## tetragonal RuRe4 [I4/mmm], at 3 GPa
r2SCAN results
density of states within about 0.2 eV of the Fermi level: 0.887 states/eV per atom

## NbTi3Si4 [Pmmm], +1.5% biaxial strain in the (001) plane
LAK results
density of states within about 0.2 eV of the Fermi level: 0.543 states/eV per atom

## tantalum disulfide, two-dimensional structure, under an in-plane biaxial strain of +1%
PBEsol results
density of states within about 0.2 eV of the Fermi level: 0.749 states/eV per atom
energy relative to the unstrained cell: 3.017 meV/atom
mean in-plane stress, positive in tension: 1.577 N/m

## ε-Cu3Sn [Pmmn], at 3 GPa
PBE results
remark: doubtful: the k-mesh, or the interpolation on it, may be too coarse
density of states within about 0.2 eV of the Fermi level: 0.280 states/eV per atom

## alpha-nickel(II) sulfide [P63/mmc], under biaxial strain of +2.4% in the (0001) plane
PBEsol results
density of states within about 0.2 eV of the Fermi level: 0.671 states/eV per atom
mean Fermi velocity: 3.635 10⁵ m/s
energy relative to the unstrained cell: 11.13 meV/atom
mean in-plane stress, positive in tension: 5.846 GPa

## tetragonal Nb2TaCN2 [I4mm]
MS2 results
density of states within about 0.2 eV of the Fermi level: 0.409 states/eV per atom

## orthorhombic InBPSb [Pmm2]
r2SCAN results
density of states within about 0.2 eV of the Fermi level: 0.427 states/eV per atom
mean Fermi velocity: 6.927 10⁵ m/s

## monoclinic NiFe [C2/m], under biaxial strain of +1.5% in the (100) plane
r2SCAN results
density of states within about 0.2 eV of the Fermi level: 0.736 states/eV per atom
mean Fermi velocity: 3.620 10⁵ m/s
spin polarisation near the Fermi level: -61.38 %
largest spin moment on one atom: 2.960 μB
observed: unstrained Fe0.5Ni0.5 (alloy, Fm-3m): ordered moment = 2.54 μB (single crystal, for Fe, 300 K, disordered, neutron scattering)